Within PBEsol ΔSCF on r²SCAN+rVV10 geometries, an O atom (in C12H10Co2O6; bonded to C; one of 4 alike) of reacted dicobalt hexacarbonyl tert-butylacetylene (rearranged) on clean m-ZrO₂(1̄11) (surface coverage 0.75 nm⁻²) (remark: its lab check passed, but had no case like this; other products may be lower; less sure, as electrons probably drifted into a level that the hole pulls down) is found to have a core-level O 1s binding energy (from the vacuum level of the adsorbate-free surface, calibrated to one measured line) of 538.90 eV and a core-level O 1s binding-energy shift (relative to the substrate's own line) of 3.56 eV.